When a Ta atom (bonded to 5 N at 1.98 to 2.40 Å and 1 O at 2.23 Å; 2.0 Å from the defect's centre; in the electrode's outer plane) at an O vacancy (2.0 Å into the amorphous HfO2 from the electrode's outer plane) in a stack of metal-insulator-metal stack (amorphous HfO2, TaN(001) electrodes, O excess of 4.8 atoms/nm²) is calculated with r²SCAN ΔSCF (remark: atoms' shifts narrowly missed their lab check; one small model of the interface; the stack has a lower, rebuilt form; includes a wider rearrangement of the stack; atoms move off their sites; a lower structure may be missing), the difference of the Ta 4f binding energy from that of gaseous TaF5 (the solid's counted from the Fermi level, and the gas's from the vacuum level) is -11.67 eV and the core-level Ta 4f binding-energy shift (relative to the mean line inside the electrode without the defect) is 0.19 eV.